1. clean C54-TiSi2(001) slab, Ti atom (bonded to 4 O, and to 2 Si of the surface) of intact adsorbed Ti(OiPr)4, at a coverage of 0.64/nm²: RPBE ΔSCF on r2SCAN+rVV10 geometries (remark: its lab check passed, but had no case like this; the thin slab distorts; the surface is metastable, as it has a lower form; its calibration, in a metal, may not carry over; less sure for a transition metal in a compound) Ti 2p3/2 core-level binding energy relative to EF (calibrated against one experimental peak) 455.24 eV
2. Nb(110) (clean surface), ordered monolayer of the phosphonic acid C6H7O3P (R-PO(OH)2 → RPO3H* + ½ H2, R = phenyl), coverage 4.34 molecules nm⁻², 2 per surface cell: rev-vdW-DF2 (remark: this kind of calculation missed its lab check) film thickness from the topmost atom of the uncoated substrate to the topmost atom of the monolayer, ignoring hydrogen 7.1 Å
3. V_O near the orthorhombic HfO2(100)/amorphous SiO2 interface, 4.5 Å into orthorhombic HfO2 from interface 1, site bonded to 3 Hf: HISS (remark: one site in one model; shallow levels aren't counted; a nearby site is lower; a lower state of another sort isn't counted) q_stable at EF = E_VBM of orthorhombic HfO2 2 e, stable charge state with the Fermi level at the CBM of orthorhombic HfO2 -2 e
4. amorphous gallium-zinc oxide (5:1 Ga:Zn), O atom (bonded to 3 Ga at 1.81 to 1.99 Å), defect-free, melt-quenched sample 8: HSE06 on r2SCAN geometries (remark: such values missed their lab check; a learned potential made the glass) nuclear quadrupole coupling constant C_Q of ¹⁷O 4.59 MHz
5. aqueous cleavage of the Si-Si bond of Si(NH2)3-SiH3 (a cluster model of silicon-rich nitride) by water, neat H₂O, associative path, 3 added explicit H₂O: ωB97M-V/SMD//B3LYP-D4 (remark: this method missed its lab check) Gibbs free energy of activation ΔG‡ at 25 °C for the greatest climb from the reactants or any previously reached minimum 73.0 kJ/mol, log10 k (Eyring, per bond, k in s⁻¹, 25 °C, pure water) 0.0
6. perovskite (SrTiO3)_8 containing 4 substitutional Ba at Sr positions, one quasi-random cell, (110) film at -2% biaxial strain, space group Ama2, pseudocubic axes a ≤ b: r2SCAN+rVV10 (remark: not checked against measurements; for one orientation of the dopants; omits the quantum motion that keeps real SrTiO3 non-polar; includes local shifts around the defects) mean Ti polar displacement along the a axis 0.082 Å, polar displacement parallel to b averaged over titanium sites 0.082 Å, mean polar off-centring of titanium along the c axis 0.000 Å
7. individual Ti atom on the (100) surface of Ta: r2SCAN+rVV10 shortest adatom–Ta bond length at the global-minimum site 2.76 Å, height above the topmost atom of the clean surface at the most stable adsorption site 1.65 Å, net Bader charge at the lowest-energy adsorption site 0.34 e, absolute Hirshfeld spin moment of the adatom at its most stable site 1.65 μ_B
8. anatase titania, point defect N_O, net magnetization 2 μB (q = +3), 1 μB (q = +2), metastable geometry for q = +2: HSE06 (remark: one charge is never the lowest (negative U); such energies were too low in their lab check) vertical emission energy for radiative electron capture at charge state +3 0.19 eV, vertical defect-to-conduction-band transition energy, initial charge +2 2.95 eV
9. the gas-phase dissociation CoCp(CO)(SMe2)⁺ → CoCp(SMe2) + CO⁺: ωB97M-V//ωB97X-D3(BJ) (remark: not checked against measurements; the double hybrid and the other functionals disagree) dissociation energy (T = 0 K) 9.43 eV
10. the reaction SiCl4* → SiCl3* + Cl* on Si-terminated CoSi2(111) precovered with 16.1 Si per nm², 1.12 nm² cell: harmonic transition-state theory on RPBE//rev-vdW-DF2 (remark: may be too fast, as any rise to the separated fragments isn't counted) log10 of the reactive uptake coefficient per gas-surface collision at T = 300 °C -16.2
11. bare β-Mo2N(001), ordered monolayer of the carboxylic acid C19H38O2 (R-COOH → RCOO* + ½ H2, R = octadecyl): r2SCAN+rVV10 on rev-vdW-DF2 geometries (remark: this kind of calculation missed its lab check; r2SCAN+rVV10's magnetism here may be an artefact) preferred areal density based on per-molecule energy (3.69 versus 5.54) 5.54 molecules/nm²
12. post-reaction complex for the gas-phase ligand metathesis SiHCl2CH3 + Al(CH3)3 → SiHCl(CH3)2 + Al(CH3)2Cl, singlet state: r2SCAN-D4//ωB97X-D3(BJ) (remark: not checked against measurements) enthalpy change from the free reactants at 298 K -125.1 kJ/mol
13. α-quartz silicon dioxide, As_Si–Al_Si, lowest formation energy configuration for each q: r2SCAN (remark: not checked against measurements) V_rel (q = 0) 5.0 Å³, strain derivative of the formation energy in charge state 0 under tensile biaxial strain in the (001) plane -19 meV/%, rate of change of the formation energy with uniaxial-stress tensile strain along [100], q = 0, lowest value over orientations -23 meV/%, highest slope of formation energy vs. tensile strain among defect orientations, uniaxial stress along [100], charge 0 14 meV/%
14. OH-terminated m-HfO2(-111) (terminal OH: 2.3 nm⁻², bridging OH: 2.3 nm⁻²), Ti atom (bonded to 4 F, and to 2 O of the surface) of intact adsorbed TiF4, at a coverage of 0.76/nm²: r2SCAN ΔSCF on r2SCAN+rVV10 geometries (remark: its lab check passed, but had no case like this; its calibration, in a metal, may not carry over; less sure, as electrons probably drifted into a level that the hole pulls down; less sure for a transition metal in a compound) EB(Ti 2p3/2) (adsorbate-free surface E_vac = 0, calibrated to one experimental line) 464.24 eV
15. Re5 cluster on defective freestanding 1L-MoS2, with 1 of every 16 top-face S atoms missing, putative global minimum, unreacted with the surface: r2SCAN+rVV10 (remark: this method missed its lab check; each separated part has a vacancy of its own; rests on an intact structure that is metastable against reacting with the surface) island binding energy per atom with respect to well-separated adatoms (> 0 if bound) 0.42 eV, dissociation energy for loss of one atom as an isolated adatom 0.23 eV, fragmentation energy into adsorbed clusters of 3 and 2 atoms 2.41 eV
16. aqueous Si-O scission with F⁻ as the etching species (SiH(GeH3)2-OH cluster for SiGe), extra explicit waters: 3, etchant: 1 M, mechanism: associative: r2SCAN-D4/SMD//B3LYP-D4 (remark: this method missed its lab check; rough, as its top isn't a saddle) Gibbs free energy of activation ΔG‡ at 25 °C for the greatest climb from the reactants or any previously reached minimum 82.9 kJ/mol, log₁₀(k_TST/s⁻¹) per bond (25 °C, [etchant] = 1 M) -1.7
17. Hf–O bond cleavage of the Hf(OH)3–OTi(OH)3 cluster (a doped/mixed HfO2 model) by H2O2 in water, O–O bond retained, 3 extra explicit H2O, [etchant] = 1 M, incoming ligand coordinates to the metal first: ωB97M-V/SMD//B3LYP-D4 (remark: this method missed its lab check; includes the metal's uptake of water; the metal may hold too few waters; forms with a further bridge, which can be much lower, were left out) electronic energy of the third intermediate, bond-intact adduct with a new group other than water on the metal, measured from the separated reactants -134.1 kJ/mol, electronic energy of TS4 (Hf–O bond cleavage) relative to the separated reactants -87.0 kJ/mol, ΔE_elec of the product complex vs. separated reactants -117.4 kJ/mol
18. tetragonal GaAlSb2 (P-4m2, no. 115), point defect Co_Ga, ordered alloy: HSE06 (remark: this method missed its lab check) highest stable charge state 0.00 e, lower limit of the stable charge states -1 e
19. surface reaction SiHCl3_ad → SiCl3_ad + H_ad on Si-terminated NbSi2(10-12) in the presence of 9.1 coadsorbed Cl per nm², supercell area of 1.53 nm²: RPBE//rev-vdW-DF2 (remark: the layer has a lower arrangement that the search missed; the surface itself rearranges; counts from the reactant's rearranged layer; the top may be too high, as its layer is in a higher form than the reactant's; the search may have missed a lower arrangement of the layer; may include a further rebuilding of the surface) apparent activation energy relative to the gas-phase reactant 3.09 eV
20. B2H6/β-Si3N4(0001) (clean surface), coverage 0.67 per nm², reacted: split into B2H5 (on N and Si) and H (on Si), 2 B-H bonds opened: RPBE-D3//r2SCAN+rVV10 (remark: not checked against measurements; the surface is metastable, as it has a lower form; other products may be lower) reactive adsorption energy E_ads vs. gas-phase adsorbate (more negative = stronger binding) -3.69 eV
21. a-SiC:H (42 at.% H, Si40C44H60), reaction Si-CH3 + H2S → Si-SH + CH4 of one molecule with one Si-CH3 bond, one representative site: d(Si–C) = 1.88 Å, attacked Si neighbors 4 C, leaving C neighbors 3 H + 1 Si, ∠Si–C–X = 106°, 108°, 120° from this bond: transition-state theory on r2SCAN+rVV10 (remark: not checked against measurements; the glass is a bond-switching model; no tunnelling or back reaction) decadic logarithm of the kinetic prefactor in s⁻¹ with the zero-point vibrational term at 900 °C 13.4
22. hydroxylated h-La2O3(0001) with 10.0 OH nm⁻², surface O atom (bonded to 2 La, and to Ta of the adsorbate; 0.2 Å above the adsorbate-free surface's top heavy atom) beside the adsorbed product of the step O-H* + TaCl5 → O-TaCl4* + HCl, at a coverage of 0.83/nm²: PBEsol ΔSCF on r2SCAN+rVV10 geometries (remark: its lab check passed, but had no case like this; one of several forms of this termination; the surface is metastable, as it has a lower form; the substrate's O line converged slowly; the product may have lower forms; a little less sure, as it converged slowly) O 1s core-level shift with respect to the substrate line 3.40 eV
23. amorphous In-Ga-Zn oxide (In:Ga:Zn = 2:3:1), O atom (neighbours Ga at 1.83 Å (which has 3 O), Ga at 1.85 Å (4 O), Ga at 1.87 Å (5 O); 2.45 Å from the defect) at interstitial H (charge -1; as H on metal; nearest metals Ga at 1.6 Å, Ga at 2.3 Å, Ga at 2.5 Å, Ga at 2.7 Å and Ga at 3.0 Å): r2SCAN ΔSCF (remark: not checked against measurements; a learned potential made the glass; usually not the lowest form at this charge; without the cell's charged background, about 0.2 eV higher per unit of positive charge) O 1s XPS binding energy shift vs. the mean over O atoms in the defect-free film -0.11 eV
24. amorphous indium-gallium oxide (1:1 In:Ga), O atom (bonded to 1 In and 2 Ga; 3.23 Å from the defect) at interstitial H (charge -1; as H on metal; nearest metals In at 1.8 Å, In at 2.1 Å, In at 3.1 Å, Ga at 3.3 Å and Ga at 3.3 Å): r2SCAN (remark: such values missed their lab check; a learned potential made the glass; usually not the lowest form at this charge; includes a lasting rearrangement of the glass) nuclear quadrupole coupling constant C_Q of ¹⁷O 5.13 MHz, η (EFG) 0.23